Simulation summary

We ran DFT (PBE) on Si2CrMo2N5 (space group R3m, No. 160) (remark: not the ground state; doubtful: it includes the strain energy of another functional's geometry) and found that its formation energy is -0.28 eV/atom.